MACE-MPA-0 (machine-learned potential) predicts that Rb2Ga2SiGe (space group P-6m2) (+3% biaxial strain in the (0001) plane, other dimensions held) has a lowest zone-centre optic mode frequency (negative when imaginary) of 38.97 cm^-1.
PBEsol gives ordered BaPdTe0.75Se0.25 (space group Imm2, No. 44) (+3% biaxial strain in the (010) plane) a lowest zone-centre optic mode frequency (negative when imaginary) of 43.58 cm^-1.
r2SCAN gives α-ThSi2-type LaGe2 (space group I41/amd) (+1.5% uniaxial strain along [001], other dimensions held) a lowest zone-centre optic mode frequency (negative when imaginary) of 58.89 cm^-1.
r2SCAN gives intermetallic Cs2SrPbBi2 (space group P-4m2, No. 115) a lowest zone-centre optic mode frequency (negative when imaginary) of 20.09 cm^-1.